First-principles data

Q: What does ωB97X-D3(BJ) give for gaseous TiCl4(CO)⁺ (doublet, cation of: carbonyltetrachlorotitanium)?
A: The shortest center-to-ligand Ti-Cl distance is 2.112 Å, the maximum centre-to-ligand Ti–Cl distance is 2.303 Å, the d(Ti–C) is 2.295 Å, the smallest carbon–titanium–chlorine angle is 82 °, the largest ∠C–Ti–Cl is 150 ° and the smallest ∠(Cl–Ti–Cl) is 68 °.

Q: What does r2SCAN meta-GGA give for S at the C position (S_C) in 3C-silicon carbide (F-43m, No. 216) (q = +2)?
A: The direction-independent on-site spring constant k of sulfur is 19.9 eV/Å².

Task: estimate the RPBE ΔSCF on r2SCAN+rVV10 geometries result for a Cl atom (bonded to Mo, and to Ir of the surface; Cl-Mo 2.57 Å, Cl-surface Ir 2.38 Å; one of 2 alike) of intact adsorbed MoOCl4 on pristine Ir(111) (adsorption density 0.98 nm⁻²) (remark: its lab check passed, but had no case like this; partly dissociated, with a bond stretched by over 18%; at best metastable, as a reacted form is lower).
Answer: Cl 2p3/2 binding energy (referenced to the Fermi level, calibrated to one measured line) 198.11 eV

Task: estimate the ωB97X-D3(BJ) result for gaseous (CF3)2CO⁻ (doublet, anion of: hexafluoroacetone).
Answer: vibrational zero-point energy 0.967 eV